Computed values

compound & space group & method & result & experiment \\
\hline
Au$_{5}$Cu$_{3}$ & P4/mmm, #123 & r2SCAN meta-GGA & Cu 3d contribution to N(E$_{F}$) in states per eV per Cu atom 0.098; Au 5d contribution to N(E$_{F}$) in states per eV per Au atom 0.093 & - \\
K$_{3}$TeCl & P2$_{1}$/m, #11 & r2SCAN+rVV10 shifted to the HSE06 gap & static refractive index n(0) 1.79; electronic part of the relative permittivity (ε$_{el}$) 3.22; index of refraction at 589 nm 1.90; double refraction at long wavelengths 0.046; Δn at 589 nm 0.070; lowest photon energy with direct absorption coefficient α$_{dir}$ ≥ 1 μm⁻¹ 2.58 eV & - \\
Mo$_{2}$CeSbO$_{9}$ & C2/c, #15 & r2SCAN+U & G 22.0 GPa; Young modulus 56.7 GPa; ν 0.29; ρ$_{calc}$ 4.54 g/cm3; B 42.6 GPa; universal anisotropy factor A$_{U}$ 0.55 & - \\
Zr$_{6}$MgSc & Amm2, #38 & r2SCAN meta-GGA & scandium electric field gradient (V$_{zz}$) 2.52 ×10²¹ V/m²; asymmetry parameter of the electric field gradient at Sc 0.49; Sc quadrupolar coupling magnitude 13.4 MHz; highest nuclear quadrupole resonance frequency of scandium 2.81 MHz; magnesium electric field gradient (V$_{zz}$) 0.87 ×10²¹ V/m²; asymmetry parameter of the electric field gradient at Mg 0.24 & - \\
Cu$_{3}$Pt$_{3}$Mn$_{2}$ & Pmmm, #47 & r2SCAN meta-GGA & Cu–Cu nearest-neighbor distance 2.64 angstrom; closest Pt–Cu contact distance 2.64 angstrom; closest Mn–Cu contact distance 2.65 angstrom; closest Mn–Pt contact distance 2.65 angstrom & - \\
ZnRhHf$_{2}$ & P4/mmm, #123 & r2SCAN meta-GGA & unscreened Drude ħω_p 4.48 eV; minimum Drude plasma frequency over polarization directions 4.08 eV; position of the lowest plasmon resonance 13.61 eV; percentage of solar radiation absorbed by an opaque slab 43 %; visible light transmission (VLT) through a 10 nm film 24 %; width of the hyperbolic region 0.00 eV & - \\
TaC$_{2}$H$_{6}$TeCl$_{5}$ & Cmc2$_{1}$, #36 & r2SCAN+rVV10 & ρ$_{calc}$ 3.30 g/cm3 & - \\
Sc$_{6}$C$_{2}$O$_{2}$N & C2/m, #12 & r2SCAN meta-GGA & Im ε$_{inter}$ at ħω = 3 eV 6.6; Im ε$_{inter}$ at ħω = 5 eV 6.9 & - \\
BiCrO3 & P21/c & r2SCAN+U & ΔE$_{hull}$ 42 meV per atom; ρ$_{calc}$ 8.19 g/cm3; formation energy per atom including spin-orbit coupling -1.749 eV atom⁻¹ & BiCrO3 (perovskite, C2/c): density 8.715 g/cm³ (from unit-cell volume) \\
T1-phase NaNbO3 & Cmcm & r2SCAN meta-GGA & average Bader charge of Na 0.89 e; average Bader charge of Nb 2.91 e; average Bader charge of O -1.27 e & - \\
ZrSeCl & Pmmn & r2SCAN+rVV10 & Zr 4d contribution to N(E$_{F}$) in states per eV per Zr atom 1.07; Se 4p contribution to N(E$_{F}$) in states per eV per Se atom 0.12; Cl 3p contribution to N(E$_{F}$) in states per eV per Cl atom 0.081 & - \\
Pd$_{3}$Ti$_{2}$ & Cmcm, #63 & r2SCAN meta-GGA & G 42.4 GPa; Young modulus 117 GPa; ν 0.39; ρ$_{calc}$ 8.94 g/cm3; B 170 GPa; universal anisotropy factor A$_{U}$ 2.5 & - \\